Hf3ZrRu4 in Fmmm; DFT-r2SCAN; ρ 12.62 g/cm³; average nearest-neighbour interatomic distance 2.799 angstrom; cell length a 6.472 angstrom; b-axis lattice constant 9.158 angstrom; cell parameter along the c axis 18.31 angstrom
orthorhombic Ru$_{5}$CuAl$_{6}$ in Cmmm; DFT-r2SCAN; ρ 7.663 g/cm³; average nearest-neighbour interatomic distance 2.549 angstrom; cell length a 4.183 angstrom; b-axis lattice constant 12.56 angstrom; cell parameter along the c axis 6.030 angstrom; mean distance between the copper site and the 8 closest atoms 2.617 angstrom
rhombohedral Bi$_{3}$SbTe$_{6}$ in R$\bar{3}$m, ordered R$\bar{3}$m structure with 17% unlike-atom pairs; r2SCAN+rVV10; ρ 7.273 g/cm³; average nearest-neighbour interatomic distance 3.085 angstrom; cell length a 4.370 angstrom; cell parameter along the c axis 125.4 angstrom
tetragonal AgCuIn in I4/mmm; DFT-r2SCAN; ρ 8.806 g/cm³; average nearest-neighbour interatomic distance 2.725 angstrom; cell length a 4.048 angstrom; cell parameter along the c axis 13.18 angstrom; mean distance between the indium site and the 9 closest atoms 2.860 angstrom
monoclinic PtC$_{2}$O$_{4}$ in P2$_{1}$/c; DFT-PBEsol; ρ 4.866 g/cm³; average nearest-neighbour interatomic distance 1.378 angstrom; mean distance between the platinum site and the 6 closest atoms 2.248 angstrom
cubic Zr$_{3}$Mo$_{5}$ in Im$\bar{3}$m; DFT-r2SCAN; ρ 8.854 g/cm³; average nearest-neighbour interatomic distance 2.842 angstrom; cell length a 6.562 angstrom; mean distance between the zirconium site and the 8 closest atoms 2.842 angstrom
rhombohedral GeAs$_{2}$Te$_{4}$ in R3m, ordered R3m structure with 20% unlike-atom pairs; r2SCAN+rVV10; ρ 6.204 g/cm³; average nearest-neighbour interatomic distance 2.840 angstrom; vs lab value: GeAs2Te4 (trigonal, R-3m): density 6.26 g/cm³ (X-ray density)
hexagonal RbYbS$_{2}$ in P6$_{3}$/mmc; DFT-HSE06; ρ 5.111 g/cm³; average nearest-neighbour interatomic distance 2.862 angstrom; cell length a 3.981 angstrom; cell parameter along the c axis 15.28 angstrom; mean distance between the rubidium site and the 6 closest atoms 3.306 angstrom
trigonal Hg$_{6}$TeS$_{5}$ in P31m; DFT-PBEsol; ρ 7.675 g/cm³; average nearest-neighbour interatomic distance 2.571 angstrom; cell length a 7.336 angstrom; cell parameter along the c axis 6.924 angstrom; mean distance between the mercury site and the 4 closest atoms 2.598 angstrom
monoclinic TiNb$_{2}$TaC$_{4}$ in P2/m; DFT-r2SCAN; ρ 8.754 g/cm³; average nearest-neighbour interatomic distance 2.212 angstrom; cell length a 5.439 angstrom; b-axis lattice constant 3.142 angstrom; cell parameter along the c axis 5.449 angstrom; β angle of the conventional unit cell 109.5 deg
Ge2HfSiO8 in Pmmm; DFT-r2SCAN; ρ 6.785 g/cm³; average nearest-neighbour interatomic distance 1.862 angstrom; cell length a 2.914 angstrom; b-axis lattice constant 6.285 angstrom; cell parameter along the c axis 6.413 angstrom; mean distance between the hafnium site and the 6 closest atoms 2.019 angstrom
trigonal ScInSi$_{2}$ in P$\bar{3}$m1; DFT-r2SCAN; ρ 4.507 g/cm³; average nearest-neighbour interatomic distance 2.624 angstrom; cell length a 4.170 angstrom; cell parameter along the c axis 10.56 angstrom; mean distance between the indium site and the 4 closest atoms 2.719 angstrom
trigonal W$_{2}$MoCo$_{2}$Si$_{4}$ in P3m1; DFT-r2SCAN; ρ 8.662 g/cm³; average nearest-neighbour interatomic distance 2.383 angstrom; cell length a 3.910 angstrom; cell parameter along the c axis 10.05 angstrom; mean distance between the molybdenum site and the 8 closest atoms 2.532 angstrom
monoclinic CuHg$_{2}$ScSe$_{4}$ in Cm; DFT-r2SCAN; ρ 6.414 g/cm³; average nearest-neighbour interatomic distance 2.511 angstrom; cell length a 15.41 angstrom; b-axis lattice constant 4.277 angstrom; cell parameter along the c axis 7.225 angstrom; β angle of the conventional unit cell 116.1 deg
trigonal TiMo$_{2}$S$_{8}$ in P$\bar{3}$m1; r2SCAN+D3(BJ); ρ 3.186 g/cm³; average nearest-neighbour interatomic distance 2.189 angstrom; cell length a 7.052 angstrom; cell parameter along the c axis 6.004 angstrom; mean distance between the titanium site and the 6 closest atoms 2.397 angstrom
hexagonal CN in P$\bar{6}$m2; DFT-r2SCAN; ρ 3.580 g/cm³; average nearest-neighbour interatomic distance 1.829 angstrom; cell length a 2.455 angstrom; cell parameter along the c axis 2.313 angstrom; minimum distance from C to any other atom 1.829 angstrom
tetragonal AuGaS$_{2}$ in I$\bar{4}$2d; DFT-PBEsol; ρ 6.625 g/cm³; cell length a 5.580 angstrom; mean distance between the gold site and the 4 closest atoms 2.467 angstrom
rhombohedral Mg$_{2}$HgZnS$_{4}$ in R3m, ordered R3m structure with 30% unlike-atom pairs; DFT-HSE06; ρ 4.039 g/cm³; average nearest-neighbour interatomic distance 2.428 angstrom; cell length a 4.004 angstrom; cell parameter along the c axis 78.69 angstrom
Mn3In2Si in Cmmm; DFT-r2SCAN; ρ 7.311 g/cm³; average nearest-neighbour interatomic distance 2.572 angstrom; cell length a 4.418 angstrom; b-axis lattice constant 13.44 angstrom; cell parameter along the c axis 3.232 angstrom
orthorhombic Pt$_{3}$CuZn$_{4}$ in Cmcm; DFT-r2SCAN (remark: doubtful); ρ 13.60 g/cm³
trigonal AuNi$_{2}$InSb in P3m1; DFT-r2SCAN; ρ 10.77 g/cm³; average nearest-neighbour interatomic distance 2.590 angstrom; cell length a 4.246 angstrom; cell parameter along the c axis 5.441 angstrom; mean distance between the gold site and the 11 closest atoms 2.869 angstrom
trigonal ordered In$_{0.5}$Ga$_{0.5}$S in P3m1; HSE06+D3; ρ 4.251 g/cm³; average nearest-neighbour interatomic distance 2.425 angstrom; cell length a 3.716 angstrom; cell parameter along the c axis 16.25 angstrom; mean distance between the sulfur site and the 3 closest atoms 2.425 angstrom
Ta7Au6 in R-3m; DFT-r2SCAN; ρ 17.57 g/cm³; average nearest-neighbour interatomic distance 2.726 angstrom; cell length a 5.319 angstrom; cell parameter along the c axis 28.34 angstrom; mean distance between the gold site and the 12 closest atoms 2.880 angstrom
monoclinic Ca$_{4}$HfZr$_{3}$S$_{12}$ in Pm; DFT-HSE06; ρ 3.810 g/cm³; average nearest-neighbour interatomic distance 2.576 angstrom; cell length a 8.363 angstrom; b-axis lattice constant 3.719 angstrom; cell parameter along the c axis 13.97 angstrom; β angle of the conventional unit cell 90.11 deg
Sb4GaN4As in I-4m2; DFT-r2SCAN; ρ 6.174 g/cm³; average nearest-neighbour interatomic distance 2.150 angstrom; cell length a 3.200 angstrom; cell parameter along the c axis 36.13 angstrom; average Sb-site bond length (first coordination sphere) 2.386 angstrom
monoclinic Rb$_{2}$KNaCu$_{2}$P$_{2}$ in Pm; DFT-HSE06; ρ 3.215 g/cm³; average nearest-neighbour interatomic distance 2.759 angstrom; cell length a 6.112 angstrom; b-axis lattice constant 5.732 angstrom; cell parameter along the c axis 6.412 angstrom; β angle of the conventional unit cell 103.9 deg
cubic Ag$_{3}$P in Pm$\bar{3}$m; DFT-HSE06; ρ 5.282 g/cm³; average nearest-neighbour interatomic distance 2.406 angstrom; cell length a 4.813 angstrom; mean distance between the silver site and the 2 closest atoms 2.406 angstrom
rhombohedral ScNiCr$_{2}$O$_{6}$ in R3; DFT-r2SCAN (remark: not the ground state); ρ 5.030 g/cm³; average nearest-neighbour interatomic distance 1.953 angstrom; cell length a 5.060 angstrom; cell parameter along the c axis 13.56 angstrom; mean distance between the nickel site and the 6 closest atoms 2.033 angstrom
trigonal Zr$_{2}$Nb$_{3}$CrN$_{6}$ in P3m1, antiferromagnetic order between adjacent (0001) planes; DFT-PBEsol; ρ 7.834 g/cm³; average nearest-neighbour interatomic distance 2.173 angstrom
IrCoCu2Al6 in P3m1; DFT-r2SCAN; ρ 6.163 g/cm³; average nearest-neighbour interatomic distance 2.426 angstrom; cell length a 4.114 angstrom; cell parameter along the c axis 9.930 angstrom; mean distance between the iridium site and the 11 closest atoms 2.608 angstrom
orthorhombic PbCu$_{3}$O$_{2}$Se$_{2}$ in Fmm2; DFT-r2SCAN; ρ 6.350 g/cm³; average nearest-neighbour interatomic distance 2.060 angstrom; cell length a 6.553 angstrom; b-axis lattice constant 6.875 angstrom; cell parameter along the c axis 13.64 angstrom; mean distance between the oxygen site and the 3 closest atoms 1.969 angstrom
MnIr3Pd in Imm2; DFT-PBEsol (remark: not the ground state); ρ 18.05 g/cm³; average nearest-neighbour interatomic distance 2.617 angstrom; cell length a 2.683 angstrom; b-axis lattice constant 3.742 angstrom; cell parameter along the c axis 13.52 angstrom; mean distance between the iridium site and the 12 closest atoms 2.679 angstrom